PBEsol+D3(BJ)+U gives LuBi2O4Cl (P4/mmm) a calculated minimum direct band gap of 1.369 eV. r²SCAN gives trigonal Cd5HgSe3Te3 (P3m1, trigonal) a calculated density of 5.966 g/cc, a mean nearest-neighbour (NN) spacing of 2.709 angstrom, a unit cell dimension a of 4.490 angstrom, a lattice parameter c of 22.04 angstrom and an average Hg-site bond length (4 nearest neighbors) of 2.772 angstrom. GGA-PBEsol gives InLiSn (F-43m) a room-temperature resistivity of 16.6 μΩ cm. GAM gives tetragonal AgInS2 (under biaxial strain of -4.5% in the (001) plane, other dimensions fixed) a calculated minimum direct band gap of 1.095 eV. In experiments on unstrained AgInS2 (chalcopyrite, I-42d), the band gap is 1.9 eV (298 K, low-temperature form). GGA-PBEsol predicts that rhombohedral Na3InI6 (R-3, rhombohedral) has an incompressibility of 13 GPa. r²SCAN predicts that monoclinic VMoNbS6 (Cm, monoclinic) (under biaxial strain of +2% in the (001) plane, other dimensions fixed) has a calculated bandgap of 0.00 eV. PET-MAD-S 1.6 (machine-learned potential) gives AuPt3 (Pmmm) a cell volume per atom of 15.9 Å^3/atom. DFT-LDA predicts that half-Heusler HfPtGe (F-43m, cubic) has an electron effective mass of 0.26 m0.